anatase HfO2 (I41/amd), (001) surface, 5.2 Å film; r²SCAN; E_vac − E_VBM: 6.13 eV
Mg2ZnO3 (Immm), (010) surface, 8.5 Å film; LDA (remark: doubtful: it includes the strain energy of another functional's geometry); specific surface energy: 1.16 J/m2